ωB97M-V/SMD//B3LYP-D4 with no outer waters gives aqueous [Cr(NH3)3(H2O)3]³⁺ (octahedral, quartet) a lowest Wiberg bond order from Cr to ammonia of 0.43, a highest Wiberg bond order from Cr to ammonia of 0.44 and a Wiberg index of the chromium–water bond of 0.30.